First-principles data

DFT-r2SCAN run on LaYLuScO6 in R3, rhombohedral finished: hole effective mass (harmonic mean over directions) = 1.379 m₀, Y2LuScO6–La2LuScO6 mixing energy (R3 endmembers as reference) = -7.978 meV atom⁻¹
DFT-PBE run on ordered In0.5Ga0.5P in P3m1, trigonal finished: a-axis length = 4.051 Å, lattice parameter c = 19.91 Å
DFT-r2SCAN run on CoNiGeSi (010) in Pmc21, orthorhombic, 17.5-Å-thick slab finished: surface energy = 2.16 J/m^2
DFT-PBEsol run on GeSi2N4 in Pm, monoclinic, substitutional O impurity at the N site (site 4 of 8), 1 out of 16 finished: ΔE_sub = 0.77 eV
PBE+D3(BJ) run on trigonal Se in P3221, Te substituting for Se, 5.56% Te finished: a-axis length = 4.069 Å, lattice parameter c = 5.177 Å, average nearest-neighbor distance at the 2-coordinate dopant site = 2.621 Å, change in average atomic volume = 1.956 %
PBE+rVV10L run on CoNiSi4 in P4/mmm, (101) surface, 6.2 Å film finished: WF = 5.05 eV
PBE0@PBE run on wurtzite aluminum phosphide (11-20) in P63mc, hexagonal, 3.9-Å-thick slab finished: calculated energy gap = 3.72 eV; vs observed: bulk AlP (F-43m): band gap 2.43 eV
PBE+D3(BJ) run on BiSbI6 in R3, sheet, 3 layers (remark: doubtful) finished: hole effective mass (harmonic mean over directions) = 1.838 m₀
DFT-r2SCAN run on Sc2Zn2InGaO8 in Cm, monoclinic, neutral Sc vacancy (site 1 of 2), supercell of 28 atoms finished: total spin moment per cell = 3 μ_B, maximum local spin moment = 0.640 μ_B
DFT (LDA) run on GaAl5As6 (100) in C2/m, monoclinic, 13.4-Å-thick slab (remark: doubtful: it includes the strain energy of another functional's geometry) finished: surface energy = 0.79 J/m^2
DFT-r2SCAN run on SnSi2Ge3 in P3m1, trigonal, neutral O at an interstitial site, 24 atoms per supercell, pure elements as reference (remark: doubtful: it includes the strain energy of another functional's geometry) finished: E_f = -2.31 eV
revPBE run on CsCl-type SiRu in Pm-3m, (110) surface, 4.1 Å film (remark: doubtful: it includes the strain energy of another functional's geometry) finished: surface energy = 1.62 J/m^2
PBEsol+D3 run on wurtzite gallium nitride (10-10), 5.5-Å-thick slab finished: surface energy = 1.96 J/m^2
DFT-PBEsol run on ordered W0.5Mo0.5O3 in Cmm2, orthorhombic finished: a-axis length = 10.72 Å, lattice constant b = 10.74 Å, lattice parameter c = 3.882 Å, crystal density = 5.587 g/cm³, average bond length from W to its 6 closest atoms = 1.930 Å
DFT-PBE run on ordered Mg0.5Zn0.5, (100)-oriented film, t_film ≈ 8 Å, surface ∥ parent {11-20}_hex, Al replacing the outermost Mg finished: near-Fermi-level density of states (DOS, window half-width ≈ 0.2 eV) = 0.360 states/eV per atom
PBE+D4 run on ordered InAs0.6Sb0.4 (100) in I-4m2, tetragonal, 8.9-Å-thick slab finished: ionization energy = 4.61 eV